When AlP(110) [F4̄3m]/CsBr(110) [Pm3̄m] is calculated with r²SCAN+rVV10 with HSE06 band edges, the ΔE_v (AlP relative to CsBr) is 1.77 eV and the ΔE_c (AlP relative to CsBr) is -1.53 eV.

We ran r²SCAN with HSE06 band edges on Os on GaAs(110) (remark: this method failed a lab check: a barrier's change between two contacts on one III–V crystal; this method failed a lab check: a barrier's change between two nitrides or other such compounds on Si or Ge) and found that its Φ_Bn is 0.514 eV and its Φ_Bp is 0.712 eV.